Computed values

CdGeTeO6 [P312]; HSE06+BSE; BSE refractive index at 589 nm: 2.018
C [Fd-3m], -2.4% uniaxial strain along [111]; HSE06+BSE; BSE refractive index at 589 nm: 2.504; vs expt.: unstrained C (diamond, Fd-3m): refractive index = 2.417 (average index)
ScGaAl2N4 [P-42m], -1.5% uniaxial strain along [001]; HSE06+BSE; BSE refractive index at 589 nm: 2.434
spinel ZnGa2O4 [Fd-3m], at 3 GPa; HSE06+BSE; BSE refractive index at 589 nm: 1.958; vs expt.: ZnGa2O4 (spinel, Fd-3m) at ambient pressure: refractive index = 1.936 (single crystal, at 800 nm, ellipsometry)
cubic ZnS, under uniaxial strain of -2% in the [001] direction; HSE06+BSE; BSE refractive index at 589 nm: 2.646; vs expt.: unstrained ZnS (β, F-43m): refractive index = 2.36 (single crystal, at 600 nm)
AlBN2 [R3m], (0001) biaxial strain, ε = +3%; HSE06+BSE; BSE refractive index at 589 nm: 2.307
BaAlGaSe4 [Ama2], under uniaxial strain of +3% in the [001] direction; HSE06+BSE; BSE refractive index at 589 nm: 2.531
BaClBr [P4/nmm]; HSE06+BSE; BSE refractive index at 589 nm: 1.927
Be2PN3 [Cmc21]; HSE06+BSE; BSE refractive index at 589 nm: 2.182
BiGaTeO6 [P312]; HSE06+BSE; BSE refractive index at 589 nm: 2.288
SrZnAl2O5 [C2]; G0W0+BSE; BSE refractive index at 589 nm: 1.838
MgZnO2 [P4/nmm]; HSE06+BSE; BSE refractive index at 589 nm: 2.003